Computed values

asymmetric 44.4° grain boundary (1 -11 5)/(-1 -1 1) (Σ21) in fcc Rh; RPBE (remark: not checked against measurements); grain boundary energy (γ_gb): 1.33 J m⁻²
Ti(cyclo[CCHCHCHCH]) adsorbed on Si-terminated C54-TiSi2(111); rev-vdW-DF2 (remark: this method missed its lab check); E_form (ref. Ti(s), CH4(g), H2(g)): 3.95 eV
ZnInGaO4 (R3m), Zr-for-Ga substitution (Zr_{Ga}), ordered structure, charge state +1, phonon-carrier scattering neglected, defect concentration 1×10²⁰ cm⁻³, directionally averaged; PBEsol (partly with r²SCAN force constants) + T-matrix and Boltzmann transport (remark: the same calculation in r2SCAN missed its lab check on dopants that give free carriers; the defect's scattering is probably a little low; the real, disordered material conducts heat much less well; probably a little high, from the phonon mesh); relative decrease in lattice thermal conductivity κ_L at 300 K: 5.1 %; defect-induced thermal resistivity at 300 K: 2.3 m K/kW
gas-phase dissociative electron attachment e⁻ + EtSH → CH2CH2SH⁻ (as loosely held pieces) + H, parent molecule: ethanethiol; CCSD(T)//ωB97X-D3(BJ) (remark: not checked against measurements); thermodynamic energy threshold E_thr at 0 K: 2.16 eV
gaseous MgEt2, name: diethylmagnesium; B2GP-PLYP-D3(BJ)//ωB97X-D3(BJ) (remark: not checked against measurements); vertical ionization potential: 7.94 eV; IP_ad: 7.48 eV; EA_ad: 0.11 eV; negative-ion vertical detachment energy: 0.53 eV
silicon (100)-(2×1) surface in which every dimer carries one NH2 group and one hydrogen atom (NH2 always on the same side of the row), reaction Si-H* + SiMe3(NMe2) → Si-SiMe3* + HNMe2 (SiMe3(NMe2) = (dimethylamino)trimethylsilane), 1.18 nm² supercell; r²SCAN+rVV10 (remark: this method missed its lab check on barriers; a higher saddle may lie on the way; the saddle covers only part of the step); energy barrier with respect to the adsorbed state: 1.34 eV; apparent barrier (transition state vs. separated reactants): 0.79 eV
the gas-phase ion-pair formation e⁻ + SiH3Br → SiH3⁺ + Br⁻ + e⁻; PBE0-D3(BJ)//ωB97X-D3(BJ) (remark: not checked against measurements); thermodynamic energy threshold E_thr at 0 K: 8.82 eV
gaseous SbCl2(NHtBu); PBE0-D3(BJ); μ: 3.56 D; energy of the highest occupied molecular orbital: -7.31 eV; computed HOMO–LUMO gap: 5.81 eV; vibrational zero-point energy: 368.3 kJ mol⁻¹; S°_298: 453 J/(mol K); harmonic vibrational frequency of the most intense IR band: 1254 cm-1